compound  case  method  remark  initial-state Ga 1s binding-energy shift (relative to its element's mean in the defect-free film) [eV]  initial-state Ga 1s binding-energy shift (relative to the same atom without the defect) [eV]
amorphous indium-gallium oxide (3:1 In:Ga)  Ga atom (bonded to 4 O; 3.95 Å from the defect) at interstitial H (charge +1; as a hydroxyl; nearest metals Ga at 2.4 Å, In at 2.6 Å, In at 2.7 Å, In at 3.4 Å and In at 3.6 Å)  r²SCAN  not checked against measurements; a learned potential made the glass; without the cell's charged background, about 0.2 eV higher per unit of positive charge; with the core hole its sign may differ  0.30  0.10
amorphous In-Ga oxide (In:Ga = 1:1)  Ga atom (bonded to 4 O; 3.78 Å from the defect) at interstitial H (charge -1; as H on metal; nearest metals Ga at 1.5 Å, In at 2.3 Å, Ga at 3.2 Å, In at 3.3 Å and Ga at 3.3 Å)  r²SCAN  not checked against measurements; a learned potential made the glass; usually not the lowest form at this charge; without the cell's charged background, about 0.2 eV higher per unit of positive charge; with the core hole its sign may differ  0.16  -0.01
amorphous Ga-Zn oxide (Ga:Zn = 1:1)  Ga atom (bonded to 5 O; to 4 O without the defect; 3.96 Å from the defect) at an O vacancy (charge 0; the missing O was bonded to 2 Ga and 1 Zn; nearest metals Ga at 1.5 Å, Ga at 1.7 Å, Zn at 2.5 Å, Ga at 3.5 Å and Ga at 3.8 Å)  r²SCAN  not checked against measurements; a learned potential made the glass; with the core hole its sign may differ  0.11  0.06
low-density a-InGaZnO4 model with ρ = 5.24 g·cm⁻³  Ga atom (bonded to 4 O; 3.77 Å from the defect) at an O vacancy with one H 2.1 Å away (charge -1; as H on metal; the missing O was bonded to 2 Ga and 1 Zn; the metals nearest to the vacant site are Ga at 1.4 Å, Ga at 1.4 Å, Zn at 1.9 Å, Ga at 3.8 Å and In at 3.8 Å)  r²SCAN  not checked against measurements; a learned potential made the glass; metals trap two of the electrons, and in HSE06 such forms are almost never as stable as charge +1; without the cell's charged background, about 0.2 eV higher per unit of positive charge; with the core hole its sign may differ  -0.19  -0.12
amorphous Ga-Zn oxide (Ga:Zn = 5:1)  Ga atom (with a share of the trapped electrons; neighbours O at 1.92, 1.95 and 1.96 Å; nearest metal Zn at 2.43 Å; 3.13 Å from the defect) at interstitial H (charge -1; as a hydroxyl; nearest metals Ga at 2.3 Å, Ga at 2.4 Å, Ga at 2.6 Å, Zn at 2.7 Å and Ga at 3.1 Å)  r²SCAN  not checked against measurements; a learned potential made the glass; metals trap two of the electrons; without the cell's charged background, about 0.2 eV higher per unit of positive charge; with the core hole its sign may differ  -0.16  -0.49
amorphous In-Ga oxide (In:Ga = 1:5)  Ga atom (bonded to 4 O; 3.38 Å from the defect) at an O vacancy (charge +2; the missing O was bonded to 3 Ga; nearest metals Ga at 1.4 Å, Ga at 2.2 Å, Ga at 2.4 Å, Ga at 3.4 Å and Ga at 3.5 Å)  r²SCAN  not checked against measurements; a learned potential made the glass; the structure isn't a minimum in HSE06; includes a lasting rearrangement of the glass; without the cell's charged background, about 0.2 eV higher per unit of positive charge; with the core hole its sign may differ  0.33  0.56
amorphous Ga-Zn oxide (Ga:Zn = 2:1)  Ga atom (bonded to 4 O; 3.52 Å from the defect) at an O vacancy holding two H (charge 0; as two H on metals; the missing O was bonded to 3 Ga; nearest metals Ga at 1.8 Å, Ga at 2.1 Å, Ga at 2.2 Å, Zn at 3.4 Å and Ga at 3.5 Å)  r²SCAN  not checked against measurements; a learned potential made the glass; with the core hole its sign may differ  0.22  0.09
amorphous In-Ga-Zn oxide (In:Ga:Zn = 2:3:1)  Ga atom (bonded to 4 O; 3.14 Å from the defect) at an O vacancy holding one H (charge +1; as H on metal; the missing O was bonded to 3 In; nearest metals In at 2.0 Å, In at 2.1 Å, In at 2.4 Å, Ga at 3.1 Å and Zn at 3.3 Å)  r²SCAN  not checked against measurements; a learned potential made the glass; without the cell's charged background, about 0.2 eV higher per unit of positive charge; with the core hole its sign may differ  -0.65  0.02